DFT results

formula  symmetry  case  method  result
Co$_{3}$Mn$_{2}$Si  Cmmm  +3% (001) biaxial strain  BEEF-vdW  density of states within about 0.4 eV of the Fermi level 0.593 states/eV per atom; spin polarisation near the Fermi level 67.69 %; largest spin moment on one atom 3.112 μB
ZrTiTa2Hf4Ge4  Pmm2  -  SOGGA  density of states within about 0.4 eV of the Fermi level 0.695 states/eV per atom
Sn$_{2}$TiWSe$_{8}$  C2/m  at the lattice parameters of WTiSn$_{2}$S$_{8}$  WC  density of states within about 0.4 eV of the Fermi level 0.463 states/eV per atom
Al$_{3}$Pt$_{5}$  Pbam  -  BEEF-vdW  density of states within about 0.4 eV of the Fermi level 0.305 states/eV per atom
Pt$_{3}$Pd$_{3}$Co  R3m  NM calculation  BEEF-vdW  density of states within about 0.4 eV of the Fermi level 1.769 states/eV per atom
ReWMoNbSe$_{8}$  Pmm2  -  SCAN  density of states within about 0.4 eV of the Fermi level 0.380 states/eV per atom
VMo3S7Te  P3m1  -  rev-vdW-DF2  density of states within about 0.4 eV of the Fermi level 0.286 states/eV per atom; spin polarisation near the Fermi level -10.82 %; largest spin moment on one atom 0.572 μB
Sb$_{6}$AlN$_{3}$As$_{4}$  R3m  -  vdW-DF  density of states within about 0.4 eV of the Fermi level 0.223 states/eV per atom
Cd3Hg3Se5Te  C2/m  on the lattice of Zn3Hg3Se5Te  DFT (PBEsol)  density of states within about 0.4 eV of the Fermi level 0.324 states/eV per atom
BaSrSi4  P6/mmm  on the lattice of BaCaSi4  WC  density of states within about 0.4 eV of the Fermi level 0.488 states/eV per atom
Al$_{9}$Ag$_{2}$Cu$_{4}$  C2/m  uniaxially strained by -0.75% along [010]  DFT (r2SCAN)  density of states within about 0.4 eV of the Fermi level 0.298 states/eV per atom; energy relative to the unstrained cell 0.349 meV/atom; uniaxial stress, positive in tension -0.855 GPa
NiW$_{3}$MoSi$_{7}$  Pmm2  -  DFT (r2SCAN)  density of states within about 0.4 eV of the Fermi level 0.503 states/eV per atom